Computed values

Calculations on Rh on Hf's site in HfZrO4 (space group Pc) (net spin 1 μB at charge -4 and 0 μB at charge -5, in a metastable form at charge -4) with HSE06 (remark: it has rearranged away from the named sites; one charge is never the lowest (negative U); such energies were too low in their lab check) yield a vertical electron photoionization energy of the defect in charge state -5 of 2.16 eV.